{"formula": "PbSnSeTe", "sg": "Pmm2", "case": "Bi_Te (next to 4 Pb and 2 Sn), 1 in every 8 substituted", "xc": "r2SCAN+rVV10", "theoretical gap between filled and empty levels [eV]": 0.000}
{"formula": "Al3B2As5", "sg": "R3m", "case": "neutral B vacancy (site 1 of 2), 70-atom cell", "xc": "hybrid DFT (HSE06)", "theoretical gap between filled and empty levels [eV]": 0.000}
{"formula": "Cd8S4SeTe3", "sg": "Pm", "xc": "DFT-PBEsol", "theoretical gap between filled and empty levels [eV]": 0.097}
{"formula": "Ga5AlP2As4", "sg": "P3m1", "case": "neutral V_P (site 1 of 2), supercell size: 36 atoms", "xc": "r2SCAN+D3(BJ)-ATM", "theoretical gap between filled and empty levels [eV]": 0.000}